Crystal	Space group	Theory	Remark	Formation energy [eV per atom]
TaIr3	P63/mmc	optB88-vdW	-	-0.7
SrIrCoB2	I-4m2	r²SCAN+rVV10	-	-0.5
Mg3AuZn2	P4/mmm	HSE06	doubtful: it includes the strain energy of another functional's geometry	-0.2
B4AlN2As3	R3m	r²SCAN+SOC	doubtful: it includes the strain energy of another functional's geometry	-0.3